Calculated properties

[r2SCAN meta-GGA] Zr at the Cu(111)/C-terminated 3C-SiC(-1-1-1) coincidence interface, solute coverage 1 atom per 0.72 nm², 13:9 coincidence cell, 13.9° rotation, SiC strained -1.4% and -1.4% (remark: not checked against measurements; an idealized interface, with no sites tried inside the SiC): E_seg,FS (solute, bulk Cu substitutional site to Cu fracture surface, negative if bound) = -0.39 eV